Computed values

Q: What does HSE06 give for IrCu2Ga [P4/mmm, #123]?
A: The C13 is 134.6 GPa, the C33 is 252.6 GPa, the C44 is 101.7 GPa, the isotropic Poisson ratio (VRH) is 0.313, the longitudinal sound velocity vl (polycrystalline) is 4.850 km s⁻¹ and the isotropic aggregate VS is 2.530 km s⁻¹.